## CsLaNF (R3m)
HSE06@PBE results
calculated E_g^dir: 2.503 eV

## Al₂AsSb (P3m1, #156)
LDA results
hole effective mass m_h* harmonically averaged over directions: 0.244 m0
G_VRH: 32.78 GPa
VRH Young's modulus: 83.92 GPa
stiffness matrix element C11: 111.1 GPa
stiffness matrix element C12: 43.11 GPa